Calculated properties

1. Cd5Zn3SSe7 (R3m), neutral Se vacancy (site 2 of 7), 48-atom cell, from the pure elements: PBEsol energy of formation 2.38 eV
2. ZrFeNi4 (F-43m): LAK magnetization M 0.70 Bohr magnetons per atom
3. TiIrO4 (I41md): r2SCAN+D3(BJ) formation enthalpy -2.07 eV/atom
4. NaNpCO5 (Pmn21), (100) surface, 4.9 Å thick layer: r2SCAN magnetization M 0.25 Bohr magnetons per atom
5. Cs2NiBr5 (I4mm), (100) surface, 7.5 Å thick layer: HSE06 highest spin moment of any atom 1.130 Bohr magnetons
6. K5CuSb2 (R-3m): DSH calculated largest spacing between adjacent energy levels near the Fermi level 1.882 eV, calculated HOMO-LUMO gap 1.882 eV
7. TiIrGe (Pnma), (001) surface, 14.7 Å thick layer: r2SCAN+SOC work function φ 4.25 eV
8. ordered PbS0.5Te0.5 (R3m), (11-20) surface, 6.4 Å thick layer: LDA calculated electronic band gap 0.88 eV